Compound & System & Theory & Remark & Result \\
\hline
rearranged form of bare C54-TiSi2(001), after adsorbing 15.3 Cl per nm² & 1.57 nm² supercell & r2SCAN+rVV10 & a rebuilt layer, which a real surface needn't reach; from a provisional projection & ⟨ICOHP⟩ of Cl–Si bonds, added Cl bound to 1 Si -7.44 eV; average covalent bond order ICOBI between Cl and Si for newly added Cl bonded to 1 Si 0.91 \\
gaseous Co(CO)2(NO)(NCMe)⁺ & doublet, cation of: (acetonitrile)dicarbonyl(nitrosyl)cobalt & ωB97X-D3(BJ) & - & Hirshfeld spin population on the nitrosyl ligand -0.82; Hirshfeld spin population on the acetonitrile ligand 0.04 \\
gas-phase reaction SiMe3(NMe2) + NH3 → SiMe2(NH2)(NMe2) + CH4 & - & ωB97M-V//PBE0-D3(BJ) & - & reaction enthalpy at 298 K -65.9 kJ mol⁻¹; Δ$_r$G (298 K, 1 bar) -64 kJ mol⁻¹; Δ$_r$G (500 K, 1 bar) -62 kJ mol⁻¹; Δ$_r$G (700 K, 1 bar) -61 kJ mol⁻¹ \\
initially clean Cu(111) with 4.6 H atoms added per nm² & recoil ejection of H from the surface, hydrogen at the very top of the slab, attached through 3 H–Cu bonds, recoiling perpendicularly outward, 0 K, 0.66 nm² cell & r2SCAN molecular dynamics & this method missed its lab check on differences between elements' cohesive energies & threshold recoil energy 2.72 eV; threshold recoil energy normalized to the frozen-atom removal energy 1.00 \\